DFT results

Crystal  Case  Functional  Remark  Result
amorphous Si3N4 with 4.3 NH2 and 4.3 NH per 100 Å² of surface  FC6H4NH2 adsorbed, simulation cell cross-section 1.16 nm²  transition-state theory on optB88-vdW//r2SCAN+rVV10  not checked against measurements; one patch of a glass that a learned potential made; the reference surface relaxed to a lower form; the slab has a lower form  activation energy for molecular desorption from the Arrhenius equation at 250 °C 0.90 eV; log10 of the rate constant for non-dissociative desorption in s⁻¹ at 150 °C 6.8; log10 of the rate constant for non-dissociative desorption in s⁻¹ at 250 °C 8.9; log10 of the rate constant for non-dissociative desorption in s⁻¹ at 350 °C 10.3; log10 of the rate constant for non-dissociative desorption in s⁻¹ at 450 °C 11.3
pristine W(110)  MoOF4 adsorbed, simulation cell cross-section 1.13 nm²  transition-state theory on optB88-vdW//r2SCAN+rVV10  not checked against measurements; the adsorbed molecule has a nearly broken bond  activation energy for molecular desorption from the Arrhenius equation at 250 °C 3.52 eV; log10 of the rate constant for non-dissociative desorption in s⁻¹ at 150 °C -24.2; log10 of the rate constant for non-dissociative desorption in s⁻¹ at 250 °C -16.2; log10 of the rate constant for non-dissociative desorption in s⁻¹ at 350 °C -10.7; log10 of the rate constant for non-dissociative desorption in s⁻¹ at 450 °C -6.9
non-crystalline HfO2 with 6.7 surface OH groups per square nanometer  trimethylaluminium adsorbed, simulation cell cross-section 1.19 nm²  transition-state theory on HSE06-D3(BJ)//r2SCAN+rVV10  not checked against measurements; one patch of a glass that a learned potential made  activation energy for molecular desorption from the Arrhenius equation at 250 °C 1.73 eV; log10 of the rate constant for non-dissociative desorption in s⁻¹ at 150 °C -1.4; log10 of the rate constant for non-dissociative desorption in s⁻¹ at 250 °C 2.5; log10 of the rate constant for non-dissociative desorption in s⁻¹ at 350 °C 5.2; log10 of the rate constant for non-dissociative desorption in s⁻¹ at 450 °C 7.1
pristine Mo(110)  bis(ethylbenzene)molybdenum adsorbed on a full inhibitor layer of acetylacetone (enol) (bound by Hacac → C5H7O2* + ½ H2; 3.3 per nm²), simulation cell cross-section 1.54 nm²  transition-state theory on optB88-vdW//r2SCAN+rVV10  not checked against measurements; with estimated vibrations  activation energy for molecular desorption from the Arrhenius equation at 250 °C 0.82 eV; log10 of the rate constant for non-dissociative desorption in s⁻¹ at 150 °C 8.7; log10 of the rate constant for non-dissociative desorption in s⁻¹ at 250 °C 10.6; log10 of the rate constant for non-dissociative desorption in s⁻¹ at 350 °C 11.8